α-cristobalite SiO2(101) with a single-silanol density of 4.9 nm⁻², band of the O-H stretch of hydrogen-bonded OH bonded to Hf and Si (one mode per cell) at the reacting site after the step O-HfCl3* + H2O2 → O-HfCl2(OOH)* + HCl (earlier: HfCl4 binds at O-H and loses Cl as HCl), cell area 1.6 nm²
functional: DFT (PBEsol)
remark: the product may have lower forms
average length of the stretching bonds: 1.006 Å